DFT results

Within r2SCAN, rhombohedral Mg$_2$Sc$_3$GaO$_8$ in R$\bar{3}$m is found to have a ρ$_{calc}$ of 3.897 g/cc, an avg. NN distance r$_{NN}$ of 2.023 Å, a unit cell dimension a of 6.170 Å, a c-axis length of 14.78 Å and an average distance from the Sc site to its 6 nearest neighbors of 2.108 Å.
Cd3Be2S3Te2 in I-4m2 was studied in PBEsol, where its ρ$_{calc}$ equals 4.986 g/cc, its avg. NN distance r$_{NN}$ equals 2.419 Å, its unit cell dimension a equals 4.000 Å, its c-axis length equals 29.42 Å and its average distance from the Be site to its 4 nearest neighbors equals 2.339 Å.
tetragonal Ag$_2$TlO$_4$ in I4$_1$/a was studied in r2SCAN, where its ρ$_{calc}$ equals 9.035 g/cc, its avg. NN distance r$_{NN}$ equals 2.093 Å, its unit cell dimension a equals 5.878 Å, its c-axis length equals 10.30 Å and its average distance from the Tl site to its 8 nearest neighbors equals 2.433 Å.
Within r2SCAN, orthorhombic Al$_2$SnS$_4$ in Cmcm is found to have a ρ$_{calc}$ of 3.781 g/cc, an avg. NN distance r$_{NN}$ of 2.435 Å, a unit cell dimension a of 3.666 Å, a lattice constant b of 12.01 Å, a c-axis length of 12.01 Å and an average distance from the Al site to its 6 nearest neighbors of 2.474 Å.